Computed values

Task: estimate the r2SCAN, for the best-conducting or the mean polarisation result for Nd14Cu2P6S7 (P63/mmc).
Answer: energy of the lowest plasmon for the best-conducting or the mean polarisation 1.86 eV

Task: estimate the r2SCAN, for the best-conducting or the mean polarisation result for Mg3SnN (Pm-3m) (remark: above a zero of ε1 at 1.87 eV that is too damped to count).
Answer: energy of the lowest plasmon for the best-conducting or the mean polarisation 13.83 eV

Q: What does r2SCAN, for the best-conducting or the mean polarisation give for PtZnSn (F-43m) (remark: above a zero of ε1 at 2.74 eV that is too damped to count)?
A: The energy of the lowest plasmon for the best-conducting or the mean polarisation is 14.75 eV.

Task: estimate the PBEsol, for the best-conducting or the mean polarisation result for NiPt2Al6 (P-3m1) (wavelength: 532, thickness: 10) (remark: above a zero of ε1 at 2.71 eV that is too damped to count).
Answer: energy of the lowest plasmon for the best-conducting or the mean polarisation 17.12 eV

Q: What does r2SCAN, for the best-conducting or the mean polarisation give for Li2Ca5Sc4O10 (R-3m)?
A: The energy of the lowest plasmon for the best-conducting or the mean polarisation is 2.09 eV.

Task: estimate the r2SCAN, for the best-conducting or the mean polarisation result for CdSc8Hf3Zr4N16 (R3m).
Answer: energy of the lowest plasmon for the best-conducting or the mean polarisation 2.10 eV

Task: estimate the r2SCAN, for the best-conducting or the mean polarisation result for AgZnAl4 (P63/mmc).
Answer: energy of the lowest plasmon for the best-conducting or the mean polarisation 15.17 eV

Q: What does r2SCAN+rVV10, for the best-conducting or the mean polarisation give for Na6Zn5Mo11N22 (P3m1)?
A: The energy of the lowest plasmon for the best-conducting or the mean polarisation is 0.96 eV.

Q: What does r2SCAN, for the best-conducting or the mean polarisation give for Ta3Zn3N (Fd-3m) (remark: above a zero of ε1 at 0.70 eV that is too damped to count)?
A: The energy of the lowest plasmon for the best-conducting or the mean polarisation is 18.14 eV.

Q: What does r2SCAN+rVV10, for the best-conducting or the mean polarisation give for InGaHf3N3SeCl (P-3) (wavelength: 633, thickness: 10)?
A: The energy of the lowest plasmon for the best-conducting or the mean polarisation is 2.64 eV.

Task: estimate the r2SCAN, for the best-conducting or the mean polarisation result for Th2P3S (Pmma) (wavelength: 633, thickness: 10) (remark: above a zero of ε1 at 1.85 eV that is too damped to count).
Answer: energy of the lowest plasmon for the best-conducting or the mean polarisation 17.25 eV

Task: estimate the r2SCAN, for the best-conducting or the mean polarisation result for CsCu3Se3 (Pm-3n).
Answer: energy of the lowest plasmon for the best-conducting or the mean polarisation 1.95 eV

Task: estimate the r2SCAN, for the best-conducting or the mean polarisation result for ScZr6N8 (Fm-3m).
Answer: energy of the lowest plasmon for the best-conducting or the mean polarisation 1.77 eV

Q: What does r2SCAN, for the best-conducting or the mean polarisation give for SrTa4O8 (Cm) (remark: above a zero of ε1 at 1.00 eV that is too damped to count)?
A: The energy of the lowest plasmon for the best-conducting or the mean polarisation is 15.07 eV.

Q: What does r2SCAN+rVV10, for the best-conducting or the mean polarisation give for Cu3ZnTe4 (I-42m)?
A: The energy of the lowest plasmon for the best-conducting or the mean polarisation is 2.30 eV.

Task: estimate the r2SCAN, for the best-conducting or the mean polarisation result for CaAg7Al5 (Imm2).
Answer: energy of the lowest plasmon for the best-conducting or the mean polarisation 8.77 eV

Task: estimate the r2SCAN+rVV10, for the best-conducting or the mean polarisation result for Y4BiSe3 (Pm-3m) (remark: above a zero of ε1 at 1.97 eV that is too damped to count).
Answer: energy of the lowest plasmon for the best-conducting or the mean polarisation 16.36 eV

Q: What does r2SCAN, for the best-conducting or the mean polarisation give for Ag2WMoO6 (Fm-3m)?
A: The energy of the lowest plasmon for the best-conducting or the mean polarisation is 1.98 eV.

Task: estimate the r2SCAN, for the best-conducting or the mean polarisation result for Na2Zn17 (R-3m).
Answer: energy of the lowest plasmon for the best-conducting or the mean polarisation 11.56 eV

Q: What does r2SCAN, for the best-conducting or the mean polarisation give for Ba4PbBi2SbO12 (R-3)?
A: The energy of the lowest plasmon for the best-conducting or the mean polarisation is 0.92 eV.

Q: What does r2SCAN, for the best-conducting or the mean polarisation give for Sc21Zr6N26 (R-3m)?
A: The energy of the lowest plasmon for the best-conducting or the mean polarisation is 1.87 eV.

Task: estimate the r2SCAN, for the best-conducting or the mean polarisation result for Sc3Al17N17 (P3m1) (remark: above a zero of ε1 at 1.35 eV that is too damped to count).
Answer: energy of the lowest plasmon for the best-conducting or the mean polarisation 20.77 eV

Q: What does r2SCAN+rVV10, for the best-conducting or the mean polarisation give for MgSc4Te4Se (R3m) (remark: above a zero of ε1 at 1.77 eV that is too damped to count)?
A: The energy of the lowest plasmon for the best-conducting or the mean polarisation is 16.88 eV.

Q: What does r2SCAN, for the best-conducting or the mean polarisation give for LiMg2SbP (Cm)?
A: The energy of the lowest plasmon for the best-conducting or the mean polarisation is 2.22 eV.

Task: estimate the r2SCAN, for the best-conducting or the mean polarisation result for PaMn2 (P63/mmc) (remark: above a zero of ε1 at 1.04 eV that is too damped to count).
Answer: energy of the lowest plasmon for the best-conducting or the mean polarisation 15.85 eV

Q: What does r2SCAN, for the best-conducting or the mean polarisation give for Sc2HfN3 (Immm)?
A: The energy of the lowest plasmon for the best-conducting or the mean polarisation is 2.11 eV.

Q: What does r2SCAN, for the best-conducting or the mean polarisation give for La3ZnN2 (P63/mmc) (wavelength: 633, thickness: 10) (remark: above a zero of ε1 at 1.06 eV that is too damped to count)?
A: The energy of the lowest plasmon for the best-conducting or the mean polarisation is 11.65 eV.

Q: What does r2SCAN, for the best-conducting or the mean polarisation give for In3Ga4 (Pbcm)?
A: The energy of the lowest plasmon for the best-conducting or the mean polarisation is 12.33 eV.

Q: What does r2SCAN, for the best-conducting or the mean polarisation give for Nd4TaN5 (C2/m)?
A: The energy of the lowest plasmon for the best-conducting or the mean polarisation is 1.93 eV.

Q: What does r2SCAN+rVV10, for the best-conducting or the mean polarisation give for PrNdTe2 (P-3m1) (remark: above a zero of ε1 at 1.98 eV that is too damped to count)?
A: The energy of the lowest plasmon for the best-conducting or the mean polarisation is 14.89 eV.

Q: What does r2SCAN, for the best-conducting or the mean polarisation give for Mg4ScO5 (R-3m)?
A: The energy of the lowest plasmon for the best-conducting or the mean polarisation is 2.46 eV.

Task: estimate the r2SCAN, for the best-conducting or the mean polarisation result for LiGa2 (R-3m).
Answer: energy of the lowest plasmon for the best-conducting or the mean polarisation 13.39 eV